{"compound": "stepped V(110) surface with a single Al adatom at a close-packed step", "method": "transition-state theory on r2SCAN+rVV10 with PBEsol's prefactor", "remark": "this method missed its lab check on barriers; the program warned about an electronic state; the prefactor is assumed, and may be tenfold off", "single-path rate of adatom descent at the step via atomic exchange at 25 °C [s⁻¹]": 2.6e+08, "single-path rate of adatom descent at the step via atomic exchange at 100 °C [s⁻¹]": 1.7e+09, "single-path rate of adatom descent at the step via atomic exchange at 250 °C [s⁻¹]": 1.4e+10, "single-path rate of adatom descent at the step via atomic exchange at 400 °C [s⁻¹]": 4.4e+10}
{"compound": "Ge(111):H with one H per top Ge", "system": "etch step (*Ge)SiCl3 + Cl(g) → *Ge• + SiCl4(g) (Cl• breaking the last Si-Ge back bond, from the Si side), simulation cell with a 1.25 nm² cross-section parallel to the surface", "method": "r2SCAN+rVV10", "remark": "this method missed its lab check on barriers; its electronic state is in doubt; no saddle was found; semilocal DFT tends to lower or remove radicals' barriers", "overall barrier height with desorption, max(E_j − E_i) for state j after state i [eV]": 0.26}
{"compound": "β-PbF2(111)", "system": "reaction PbBr* + F* + HBr(g) → PbBr2* + HF(g) at a top Pb atom (originally bonded to 7 F), 1.35 nm² cell", "method": "r2SCAN+rVV10", "remark": "not checked against measurements; may include a rearrangement of the surface", "reaction energy ΔE for taking up the ligand [eV]": -0.69}
{"compound": "amorphous SiO2 with 1.4 free OH groups per square nanometre", "system": "reaction Si(OCH3)3* + CH3OH(g) → Si(OCH3)4* + H* (on O) at a top Si atom (originally bonded to 4 O), simulation cell with a 1.45 nm² cross-section parallel to the surface", "method": "rev-vdW-DF2//r2SCAN+rVV10", "remark": "not checked against measurements; a state may be metastable; another Si also takes a fifth neighbour, which the equation doesn't show; one patch of a glass that a learned potential made; the site is in a strained three-membered ring; the surface is metastable, as it has a lower form", "reaction energy ΔE for taking up the ligand [eV]": -0.38}
{"compound": "clean Si-Co-Si trilayer-terminated CoSi2(111)", "system": "surface Co atom (bonded to 7 Si, and to Ni of the adsorbate; 0.5 Å below the adsorbate-free surface's top heavy atom) beside intact adsorbed NiCp2, coverage 0.91 × 10¹⁴ cm⁻²", "method": "r2SCAN ΔSCF on r2SCAN+rVV10 geometries", "remark": "its lab check passed, but had no case like this; partly dissociated, with a bond stretched by over 18%", "binding energy offset of the cobalt 2p3/2 photoemission peak from the substrate's own peak [eV]": -0.26, "initial-state Co 2p3/2 chemical shift referenced to the substrate signal [eV]": -0.10, "final-state contribution to the Co 2p3/2 core-level shift relative to the substrate peak [eV]": -0.16}
{"compound": "the intermediate in the aqueous cleavage of the Si-Cl bond of Si(SiH3)3-Cl (a cluster model of silicon after a halogen's etch) by HF", "system": "2 further explicit waters, etchant at 1 mol/L, associative path; at this point: adduct", "method": "B3LYP-D4/C-PCM", "interatomic distance r(Si-Cl) for the bond to the departing group [Å]": 2.628, "Si-F bond length (entering group) [Å]": 1.772, "angle between the newly bound group and the leaving group at the reaction center [deg]": 180}
{"compound": "3C-silicon carbide", "system": "Ti replacing C, defect charge +1, 1 unpaired spin, Ti shifted off its lattice site, akin to an interstitial-vacancy complex, no phonon scattering by electrons or holes, 1E20 defects/cc", "method": "r2SCAN + T-matrix and Boltzmann transport", "remark": "this method missed its lab check on dopants that give free carriers; leaves out scattering by the defect's spin or reorientation", "average defect scattering rate of 2 THz phonons from mass contrast alone [ns⁻¹]": 0.12, "average defect scattering rate of 3 THz phonons from mass contrast alone [ns⁻¹]": 0.69, "average defect scattering rate of 4 THz phonons from mass contrast alone [ns⁻¹]": 2.8, "average defect scattering rate of 6 THz phonons from mass contrast alone [ns⁻¹]": 31, "average defect scattering rate of 8 THz phonons from mass contrast alone [ns⁻¹]": 100, "average defect scattering rate of 12 THz phonons from mass contrast alone [ns⁻¹]": 38}
{"compound": "RuAl(110) with 4.0 F per nm² on its terrace", "system": "etch step *RuF2 + *F → RuF3(g) (the Ru is an adatom, and takes F from the terrace), 1.00 nm² cell", "method": "r2SCAN+rVV10", "remark": "not checked against measurements; a higher saddle may lie on the way; r2SCAN+rVV10's magnetism here may be an artefact", "activation energy [eV]": 1.11}